| compound | symmetry | system | functional | remark | substitutional energy [eV] |
|---|---|---|---|---|---|
| SnCo2Mn | Fm-3m | substitutional Ni on the Co site, on 1 of 16 sublattice sites | PBEsol | - | -0.07 |
| Zn2In3 | P63/mmc | Hg substituting for In (10-fold site), 1 in 18 | LDA | doubtful: it includes the strain energy of another functional's geometry | 0.01 |
| HgCdMg2Se4 | P3m1 | substitutional Al on the Cd site, on 1 of 4 sublattice sites | r2SCAN+D3(BJ) | doubtful | 0.40 |
| scheelite NbLaO4 | - | substitutional Al on the Nb site, on 1 of 8 sublattice sites | MACE-MPA-0 (machine-learned potential) | - | 3.28 |
| GaAgSr2 | Amm2 | substitutional K on the Sr site (next to 4 Ag and 3 Ga), on 1 of 12 sublattice sites | HSE06 | doubtful: it includes the strain energy of another functional's geometry | 0.88 |
| TaTi3N | Pm-3m | substitutional S on the N site, on 1 of 8 sublattice sites | r2SCAN | - | 1.99 |
| SnCsTe2S | P-1 | substitutional Sb on the S site, on 1 of 6 sublattice sites | HSE06 | doubtful: it includes the strain energy of another functional's geometry | 2.09 |
| In4AlAs3Sb2 | R3m | Bi substituting for Sb (next to 4 In), 1 in 8 | optB86b-vdW | doubtful: it includes the strain energy of another functional's geometry | 0.39 |
| antifluorite Li2O | - | substitutional Be on the Li site, on 1 of 32 sublattice sites | rSCAN | doubtful: it includes the strain energy of another functional's geometry | 3.12 |
| stannite-type SnHgCu2Te4 | - | substitutional Pd on the Hg site, on 1 of 4 sublattice sites | PBEsol | doubtful: it includes the strain energy of another functional's geometry | 0.44 |
| Al4Ga4TeSe7 | P3m1 | substitutional Hg on the Ga site (site 2 of 4), on 1 of 16 sublattice sites | MACE-MPA-0+D3(BJ) (machine-learned potential) | - | 1.21 |
| 1T-SnSe2 | P-3m1 | substitutional Ge on the Se site, on 1 of 18 sublattice sites | PET-OMAD-S (machine-learned potential) | doubtful: it includes the strain energy of another functional's geometry | 1.77 |
| Mo3TiS4Se4 | P3m1 | substitutional Cl on the S site (site 1 of 4), on 1 of 16 sublattice sites | r2SCAN+D3(BJ) | - | 0.99 |
| In2Ni3Se2 shandite | - | substitutional S on the Se site, on 1 of 8 sublattice sites | SG4 | - | -0.32 |
| AuYLaSi3 | Fmmm | substitutional Cu on the Au site, on 1 of 4 sublattice sites | PET-OMAD-S (machine-learned potential) | - | 0.46 |
| Mn2YPN | Cmcm | substitutional La on the Y site, on 1 of 6 sublattice sites | HSE06 | doubtful: it includes the strain energy of another functional's geometry | -0.03 |